Simulation summary

Na2ZrAs2 [P-3m1]
functional: PET-OMat-S (machine-learned potential)
softest optical mode frequency at q = 0 (negative if unstable): 93.02 cm-1

Ag₂HgGeS₄ [I-42m], -1% biaxial strain in the (001) plane
functional: r2SCAN
softest optical mode frequency at q = 0 (negative if unstable): 21.69 cm-1

Hf3Pt2 [P-3m1]
functional: PET-MAD-S 1.6 (machine-learned potential)
softest optical mode frequency at q = 0 (negative if unstable): 55.41 cm-1

CoCu₅ [P4/mmm], +0.75% uniaxial strain along [001]
functional: PET-OMat-S (machine-learned potential)
softest optical mode frequency at q = 0 (negative if unstable): 84.37 cm-1

TaAu6Al [P4/mmm], on the lattice of TaPt6Al
functional: HSE06
softest optical mode frequency at q = 0 (negative if unstable): 70.10 cm-1

MnP-type NiGe, +1.6% biaxial strain in the (010) plane
functional: PBEsol
softest optical mode frequency at q = 0 (negative if unstable): 107.5 cm-1

Li₂MgCdBiSb [Pmm2]
functional: PET-MAD-S 1.6 (machine-learned potential)
softest optical mode frequency at q = 0 (negative if unstable): 53.89 cm-1

TiZn2Ga [P4/mmm]
functional: HSE06
softest optical mode frequency at q = 0 (negative if unstable): 142.2 cm-1

δ-Al₃Ni₂, -2% uniaxial strain along [11-20]
functional: r2SCAN
softest optical mode frequency at q = 0 (negative if unstable): 207.8 cm-1

ordered Mg₀.₇₅Cd₀.₂₅O [Cmmm]
functional: PET-OMat-S (machine-learned potential)
softest optical mode frequency at q = 0 (negative if unstable): 143.9 cm-1
lattice thermal conductivity at 300 K, averaged over x, y and z: 6.275 W/(m·K)
isotopically pure lattice thermal conductivity κ_pure at 300 K, averaged over x, y and z: 6.396 W/(m·K)

Rh3NiGa2 [P2/m], on the lattice of Rh3PtGa2
functional: SevenNet-l3i5 (machine-learned potential)
softest optical mode frequency at q = 0 (negative if unstable): 64.20 cm-1

chalcopyrite AgAlS₂, at 0.5 GPa
functional: r2SCAN
softest optical mode frequency at q = 0 (negative if unstable): 36.12 cm-1
average high-frequency dielectric constant: 5.276
zero-frequency electronic refractive index (directional average): 2.297
birefringence (n_e − n_o): -0.077
experimental value: AgAlS2 (chalcopyrite, I-42d) at ambient pressure: refractive index = 2.3

TiSe₂ [P6₃mc], +1.6% biaxial strain in the (0001) plane
functional: r2SCAN+D3(BJ)
softest optical mode frequency at q = 0 (negative if unstable): 22.22 cm-1

ordered K₂Te₀.₅Se₀.₅ [P4/mmm]
functional: vdW-DF3-opt2
softest optical mode frequency at q = 0 (negative if unstable): 66.07 cm-1

InGa₆As₅Sb₂ [Imm2], -1% biaxial strain in the (001) plane
functional: PET-OMAD-S (machine-learned potential)
softest optical mode frequency at q = 0 (negative if unstable): 33.74 cm-1

BaSrPdGa [R3m]
functional: PET-MAD-S 1.6 (machine-learned potential)
softest optical mode frequency at q = 0 (negative if unstable): 57.38 cm-1